{"compound": "rhombohedral Bi₂Te₃", "method": "optB86b-vdW", "magnetic moment per atom [μB per atom]": 0.00}
{"compound": "Ba6 Pd24 Rh1 Y6 Zn8", "space_group": "R3m", "method": "r2SCAN meta-GGA", "magnetic moment per atom [μB per atom]": 0.00}
{"compound": "O2 Pb1", "space_group": "Pnnm", "method": "r2SCAN meta-GGA", "magnetic moment per atom [μB per atom]": 0.00}
{"compound": "Br2 Hf1 I1", "space_group": "Pmmn", "method": "r2SCAN+rVV10", "magnetic moment per atom [μB per atom]": 0.00}
{"compound": "Nd2Bi2Ti3O12", "space_group": "Aea2", "method": "HSE06 hybrid DFT", "remark": "4f moments left out", "magnetic moment per atom [μB per atom]": 0.00}
{"compound": "Se1 Si1 Ta1", "space_group": "P4/nmm", "method": "r2SCAN+rVV10", "magnetic moment per atom [μB per atom]": 0.00}
{"compound": "Ir2 Mg1 Sn2", "space_group": "P3̄m1", "method": "r2SCAN meta-GGA", "magnetic moment per atom [μB per atom]": 0.00}
{"compound": "Al1 Fe2", "space_group": "P3̄m1", "method": "r2SCAN meta-GGA", "magnetic moment per atom [μB per atom]": 1.59}
{"compound": "CdIn4P4S", "space_group": "R3m", "method": "HSE06+D3", "magnetic moment per atom [μB per atom]": 0.00}
{"compound": "Cu1 Ga3 Te5", "space_group": "P2₁3", "method": "r2SCAN+rVV10", "magnetic moment per atom [μB per atom]": 0.00}
{"compound": "Cs1 Cu1 Te1", "space_group": "Cmcm", "method": "r2SCAN meta-GGA", "magnetic moment per atom [μB per atom]": 0.00}
{"compound": "Pr1 S2 Tl1", "space_group": "R3̄m", "method": "r2SCAN+rVV10", "remark": "4f moments left out", "magnetic moment per atom [μB per atom]": 0.00}